Computed values

Within DFT-r2SCAN, O interstitial near the interface of SiO<sub>2</sub> and Si<sub>0.5</sub>Ge<sub>0.5</sub>(001) strained to Si (0.8 Å into the Si0.5Ge0.5 from interface 2, bonded to 2 Si at charge 0, bonded to 2 Si at charge -2, Fermi level at the VBM of Si0.5Ge0.5, against O2 molecules) (remark: one site in one model; its rebonding leaves an atom further out short of a bond; its depth differs with its charge; not checked against measurements) is found to have a formation energy (charge -1) of -2.11 eV and a formation energy (charge -2) of -1.49 eV.
Within DFT-r2SCAN, the Rh<sub>i</sub> defect in gallium monoarsenide (in its lowest form at each charge) is found to have a transition level above valence band (+1/0) of 0.59 eV, a pressure coefficient of the transition level's height above the valence band (+1/0) of -2 meV/GPa and a pressure coefficient of the transition level's depth below the conduction band (+1/0) of 113 meV/GPa.
Within DFT-r2SCAN, the Y<sub>La</sub>–H<sub>i</sub> pair in hexagonal lanthanum sesquioxide [P-3m1, trigonal] (charge -1) is found to have a Bader charge of O (one atom 0.2 Å from the defect's centre) of -1.38 e, a Bader charge of La (one atom 2.2 Å from the defect's centre) of 2.07 e, a Bader charge of La (one atom 2.3 Å from the defect's centre) of 2.06 e, a Bader charge of La (one atom 2.4 Å from the defect's centre) of 2.07 e, a Bader charge of O (one atom 2.7 Å from the defect's centre) of -1.38 e and a Bader charge of O (mean over 2 atoms 2.9 Å from the defect's centre) of -1.36 e.
An O atom (bonded to 2 Ga and 1 Zn at 1.84 to 1.96 Å) in amorphous Ga-Zn-O with Ga:Zn = 5:1 (defect-free, quenched sample 6) was studied in r2SCAN with semicore states (remark: such values missed their lab check; a learned potential made the glass), where its quadrupole coupling C_Q of ¹⁷O equals 3.78 MHz.
Within r2SCAN-D4//ωB97X-D3(BJ), the gas-phase abstraction Co(EtCp)2 + H → Co(cyclo[C(CH2CH2)CHCHCHCH])(EtCp) + H2 (remark: the same calculation in ωB97M-V missed its lab check on transition metals' reaction enthalpies; a species has a lower, rearranged form) is found to have a reaction enthalpy at 298 K of -28.2 kJ/mol.
Within RPBE on r2SCAN geometries, the Bi<sub>N</sub> defect in vanadium(III) nitride [P-6m2, hexagonal] (remark: not checked against measurements) is found to have a solution energy (against bulk Bi and N2) of 13.06 eV.
Within DFT-r2SCAN, a Zn atom (bonded to 4 O; 3.71 Å from the defect) at an O vacancy with one H 4.0 Å away (charge -1; as H on metal; the missing O was bonded to 2 In and 2 Zn; the metals nearest to the vacant site are In at 1.3 Å, In at 1.7 Å, In at 2.8 Å, Zn at 3.8 Å and Ga at 3.8 Å) in amorphous In-Ga-Zn-O (In:Ga:Zn = 3:1:2) (remark: not checked against measurements; a learned potential made the glass; metals trap two of the electrons, and in HSE06 such forms are almost never as stable as charge +1; without the cell's charged background, about 0.2 eV higher per unit of positive charge; with the core hole its sign may differ) is found to have an initial-state Zn 1s binding-energy shift (relative to its element's mean in the defect-free film) of 0.23 eV and an initial-state Zn 1s binding-energy shift (relative to the same atom without the defect) of 0.19 eV.
Within DFT-PBEsol, Al-Mo co-doped m-HfO<sub>2</sub> (P21/c), 6.25 cat% Al and 3.12 cat% Mo (stress-free, one quasi-random Hf29Al2MoO64 cell) (remark: not checked against measurements) is found to have a calculated band gap (counting any defect levels) of 1.78 eV.
the reaction WI2* → WI* + I* on W(110) was studied in harmonic transition-state theory on RPBE//rev-vdW-DF2 (remark: a pose with a barely broken bond is lower; the barrier may be too low, as DFT didn't follow the whole path), where its log10 of the backward rate constant in s⁻¹ (300 °C, per site at unit coverages) equals 9.6.
MoO<sub>2</sub>F<sub>2</sub> + SiH(CH<sub>3</sub>)<sub>3</sub> → MoH(O)<sub>2</sub>F + SiF(CH<sub>3</sub>)<sub>3</sub> (gas-phase ligand exchange) was studied in PW6B95-D3(BJ)//ωB97X-D3(BJ) (remark: not checked against measurements), where its reaction enthalpy at 298 K equals -28.3 kJ/mol.
Within r2SCAN+rVV10, a free-standing Hf<sub>0.5</sub>Zr<sub>0.5</sub>O<sub>2</sub> slab (parent phase: polar orthorhombic Pca21, orientation: (011), cation layers: 8) (polar axis c, Hf and Zr in alternate planes, with 1 × (O replaced by N on the positive face and H⁺ added on the negative face) per 37 Å² cell) (remark: not checked against measurements; the bare film is only metastable; sensitive to the arrangement of H) is found to have a change in ionisation energy from the bare film (from the bulk band edge, mean of both faces) of 0.00 eV.
Within ωB97X-D3(BJ), gaseous Al(OH)(Me-amd)2⁺ (doublet, cation of: bis(N,N'-dimethylacetamidinato)(hydroxo)aluminium) is found to have a largest N-Al-O angle of 133 degrees.
The Nb<sub>Ge</sub> defect in germanium (neutral, 1 unpaired electron, Nb relaxed off the site, like an interstitial beside a vacancy) was studied in DFT-HSE06 (remark: rough, as its electronic state depends on the k-points), where its distance from Nb to Ge (the 9th nearest Ge among the neighbors of Nb and of its starting site) equals 3.02 Å, its stretching force constant between Nb and Ge (the 9th nearest Ge among the neighbors of Nb and of its starting site) equals 1.7 eV/Å², its distance from Nb to Ge (the 10th nearest Ge among the neighbors of Nb and of its starting site) equals 4.42 Å and its stretching force constant between Nb and Ge (the 10th nearest Ge among the neighbors of Nb and of its starting site) equals 0.4 eV/Å².
Within PBE0-D3(BJ) on r2SCAN+rVV10 geometries, the reaction Si-O + HCl → Si-Cl + H-O of one molecule with one Si-O bond in a-Hf<sub>2</sub>Si<sub>2</sub>O<sub>5</sub>N<sub>2</sub> (at one 1.58 Å bond picked for a low transition state, with the attacked Si bonded to 4 O, and the leaving O to 1 Si and 1 Hf at an angle of 139° to the bond) (remark: a learned potential made the glass; the molecule splits at another bond first; the attacked bond doesn't fully break) is found to have a calculated gap of the cell at Γ (in the product) of 4.99 eV.
Within DFT-HSE06, Ni_W–H_ad complex in free-standing monolayer 2H-WSe<sub>2</sub> (remark: a hybrid suits the metal reservoir poorly; a lower bound, as the guest's own compounds aren't counted; not checked against measurements) is found to have a formation energy when neutral (W-rich, with Ni from fcc Ni and H from H2 gas) of 3.46 eV and a formation energy when neutral (Se-rich, with Ni from fcc Ni and H from H2 gas) of 1.52 eV.
Within r2SCAN+rVV10//rev-vdW-DF2, the reaction TiCpCl3* → Ti(cyclo[CCHCHCHCH])Cl3* + H* on Al-terminated γ-TiAl(110) precovered with 7.3 Cl per nm² (1.37 nm² cell) (remark: the same calculation in rev-vdW-DF2 missed its lab check on clean surfaces' barriers; the surface itself rearranges; the energy of spin polarization is rev-vdW-DF2's; counts from the reactant's rearranged layer; the top may be too high, as its layer is in a higher form than the reactant's; the search may have missed a lower arrangement of the layer; may include a further rebuilding of the surface; the layer is metastable; any barrier to entering the layer is left out; the slab's lower magnetic state isn't used) is found to have an energy of the transition state relative to the gas-phase reactant of 0.17 eV.